Calculated properties

1. MgNb2Ir3 (P4/mmm), Ir(Mg)⁰, 24-atom cell, from the pure elements: r2SCAN E_f 2.3 eV
2. SrCaNI (R3m), Ca(i)⁰, 28-atom cell, from the pure elements: r2SCAN E_f 4.3 eV
3. PtNi3 (I4/mmm), neutral Pt vacancy, 32-atom cell, Ni-rich: PET-OMat-S (machine-learned potential) E_f 1.7 eV
4. Sc5PtPd2 (Fmmm), V(Pd)⁰, 32-atom cell, from the pure elements: SOGGA11 (remark: doubtful: it includes the strain energy of another functional's geometry) E_f 1.6 eV
5. HgZn2SSe2 (Cm), Zn(Hg)⁰, 36-atom cell, from the pure elements: r2SCAN E_f -1.2 eV
6. Cs4HClBr2 (P2/m), neutral Br-on-Cl antisite, 32-atom cell, from the pure elements: HSE06 E_f 0.3 eV
7. WRh7 (Fm-3m), V(Rh)⁰ (next to 12 Rh), 32-atom cell, Rh-rich: PBEsol (remark: doubtful) E_f 2.1 eV
8. Ta3Nb5P8 (Cm), neutral Nb vacancy (site 2 of 5), 32-atom cell, from the pure elements: HSE06 (remark: doubtful: it includes the strain energy of another functional's geometry) E_f 5.3 eV
9. ordered Sn0.0625Ge0.9375 (Cm), Li(i)⁰, 48-atom cell, Sn-rich: PET-OMAD-S (machine-learned potential) E_f -0.2 eV
10. VS2N3Cl2 (P-1), Va(N)⁰ (next to 1 S and 1 V), 32-atom cell, from the pure elements: LDA E_f 0.7 eV
11. Ni8Cu (I4/mmm), neutral Cu-on-Ni antisite (next to 1 Cu and 11 Ni), 27-atom cell, Ni-rich: PBEsol E_f -0.1 eV
12. SnGeSi4 (P3m1), V(Si)⁰ (site 7 of 8), 36-atom cell, from the pure elements: LDA (remark: doubtful: it includes the strain energy of another functional's geometry) E_f 1.2 eV
13. RbMgBiCl6 (P312), Ar(i)⁰, 27-atom cell, from the pure elements: PBEsol E_f 0.4 eV
14. Ca2MgSbBi (Cmc21), neutral Ca-on-Mg antisite, 30-atom cell, from the pure elements: HSE06 (remark: doubtful: it includes the strain energy of another functional's geometry) E_f -0.2 eV
15. Hf3Zr2VN6 (P4mm), neutral V vacancy, 48-atom cell, from the pure elements: r²SCAN+rVV10 (remark: not the ground state; doubtful: it includes the strain energy of another functional's geometry) E_f 1.1 eV
16. RhCu2Al3 (P-3m1), N(i)⁰, 36-atom cell, from the pure elements: PET-OMat-S (machine-learned potential) E_f 0.8 eV